DFT results

Formula  Symmetry  Case  Functional  Remark  Volume [Å³ per atom]
lithium iron fluoride LiFeF₄  #65  under uniaxial strain of -0.8% in the [100] direction  DFT-r2SCAN  -  11
AgPdIn2Bi2  F222  -  DFT-HSE06  -  24
Y₂Mn₂FeCoGe₄  #21  -  MACE-MPA-0 (machine-learned potential)  -  17
In₅NP₂As₂  #160  -2.4% (0001) biaxial strain  GFN1-xTB (tight binding)  -  24
TiRhCuGa  F-43m  -1.2% biaxial strain in the (111) plane  DFT-PBEsol  -  13
lead cadmium tin telluride PbCdSn₂Te₄  #10  under uniaxial strain of -0.8% in the [001] direction  DFT (LDA)  -  30
intermetallic TiMo₂Al  #216  -  EAM (force field)  -  17
potassium copper chloride KCuCl₂  #166  -  optB88-vdW  -  35
GaAlS2Se  Cm  -  DFT-HSE06  -  23
ordered Mg₀.₂₅Hg₀.₅Zn₀.₂₅Te  #115  -  r²SCAN+rVV10+SOC  -  32
GaB₃P₄  #8  -  DFT (LDA)  -  13
ordered Sn₂.₅Ge₀.₅SiC  #8  -  DFT-PBEsol  -  22
manganese osmium silicide MnOsSi₄  #123  -  DFT-PBEsol  -  14
tin tantalum germanide SnTaGe₂  #26  -  PET-OMat-S (machine-learned potential)  doubtful: it relaxed to a cell whose proportions differ from the given one's by over 8%  22
CaMn2Bi2  I4/mmm  at 0.5 GPa  SOGGA  -  24
CrN2  P-6m2  -  PET-OMat-S+D3(BJ) (machine-learned potential)  -  8